At the DFT (r2SCAN) level, AgBa2NaBr6 [R3] shows a lattice constant a of 7.785 Å, a lattice constant c of 19.91 Å, a density of 4.218 g/cm³, a mean distance to the nearest neighbour of 2.943 Å, a shortest distance from Ag to its first shell of neighbours of 2.856 Å and a longest distance from Ag to its first shell of neighbours of 2.951 Å. At the PET-OMAD-S (machine-learned potential) level, Al3As2N [Cmc2_1] shows a shear modulus (Hill average) of 47.94 GPa, a Young's modulus (Hill average) of 123.7 GPa, a highest zone-centre vibration of the computed cell of 608.0 cm⁻¹, an energy of mixing from AlN and AlAs in the P63mc structure of 119.3 meV/atom, a Poisson's ratio (Hill average) of 0.290 and a longitudinal speed of sound in a polycrystal of 6.482 km/s. According to HSEsol, Al3Rh4Ti [P4/mmm] has a density of states within about 0.2 eV of the Fermi level of 0.334 states/eV per atom. At the vdW-DF3-opt2 level, Ge6SiC [Pm] shows a density of states within about 0.4 eV of the Fermi level of 0.155 states/eV per atom.